First-principles data

Task: estimate the LDA result for rhombohedral SrZn$_{3}$(11$\bar{2}$0) surface (R$\bar{3}$m) (8.6 Å slab) (remark: doubtful: it includes the strain energy of another functional's geometry).
Answer: surface energy 0.94 J m⁻²

Q: What does r²SCAN+SOC give for a silver-on-gold substitution in tetragonal ZrAu (P4/nmm) (on 1 of 16 sublattice sites)?
A: The DOS near E$_{F}$ (about ±0.4 eV) is 0.515 states/eV per atom.

Task: estimate the LDA result for a hafnium-on-tantalum substitution in tetragonal TaRu$_{3}$Al$_{2}$ (P4/mmm) (on 1 of 4 sublattice sites).
Answer: DOS near E$_{F}$ (about ±0.4 eV) 0.481 states/eV per atom

Q: What does MACE-MPA-0 (machine-learned potential) give for monoclinic ZnMoO$_{4}$ (zinc molybdate) (C2/c)?
A: The Debye temperature derived from elastic moduli is 357.6 K.

Task: estimate the optB86b-vdW result for Sr2Pt4NiGe3 (P-4m2).
Answer: ΔH$_{f}$ -0.71 eV/atom

Q: What does HSE give for hexagonal ScRuGa (P$\bar{6}$2m)?
A: The DOS near E$_{F}$ (about ±0.4 eV) is 0.366 states/eV per atom.

Task: estimate the r²SCAN result for a cadmium-on-silver substitution (site 2 of 3) in tetragonal Pt$_{3}$Ag$_{5}$ (P4/mmm) (on 1 of 20 sublattice sites).
Answer: a 2.827 Å, lattice parameter c 16.49 Å, mean dopant–neighbour distance over the 12 closest atoms 2.877 Å and volume change per atom 0.340 %

Task: estimate the BEEF-vdW result for a neutral palladium-site vacancy (site 4 of 5) in tetragonal Pd$_{14}$InSb (P4/mmm) (32-atom simulation cell).
Answer: DOS near E$_{F}$ (about ±0.4 eV) 1.128 states/eV per atom

Task: estimate the r²SCAN result for tetragonal VWPd$_{4}$(101) surface (P4/mmm) (10.6 Å slab) (remark: doubtful).
Answer: mean NN distance 2.623 Å, vertical distance between the film's topmost and bottommost nuclei 9.832 Å and minimum distance between any two atoms 2.548 Å

Task: estimate the r²SCAN result for the (100) surface of NbV6Mo2 (C2/m) (9.1 Å film).
Answer: computed band gap 0.00 eV

Task: estimate the optB86b-vdW result for SrCaSi4 (I-4m2).
Answer: DOS near E$_{F}$ (about ±0.2 eV) 0.277 states/eV per atom

Task: estimate the AM05 result for a neutral nitrogen-site vacancy (site 6 of 8) in monoclinic Sc$_{2}$In$_{3}$Ga$_{3}$N$_{8}$ (Cm) (32-atom simulation cell) (remark: doubtful).
Answer: net spin magnetisation per cell 0.005 Bohr magnetons and largest local magnetic moment (spin contribution) 0.001 Bohr magnetons